tetragonal Ti2SnSrO6 in No. 121 by PBE+U (remark: doubtful) -> electron effective mass 0.76 m_0
rhombohedral TiCr3Si4 in No. 146, on the lattice of Cr3MnSi4 by DFT-PBEsol -> mean NN distance 2.300 Å, Ti-site bond length averaged over the 13 nearest neighbours 2.603 Å
orthorhombic PtHfSi2 in No. 31 by DFT-PBE -> DOS within ~0.2 eV of EF 0.300 states/eV per atom
Mg5S3SeTe in R3m by DFT-PBE -> formation energy from the elements -1.26 eV per atom
cubic Al3GaN4 in No. 215, at 4 GPa by CHGNet 0.3.0 (machine-learned potential) (remark: without LO-TO splitting) -> highest phonon wavenumber at q = 0 (without LO–TO splitting) 645 cm⁻¹
IrCu in Cmmm by DFT-PBE -> volume 13.7 A^3/atom
MoRu3 in Pm-3m by PET-OMat-S (machine-learned potential) -> volume 14.3 A^3/atom
CdSnSe2 in P-6m2 by MACE-MPA-0 (machine-learned potential) -> wavenumber of the lowest-lying optical phonon at the Brillouin zone centre (negative if imaginary) 18.69 cm⁻¹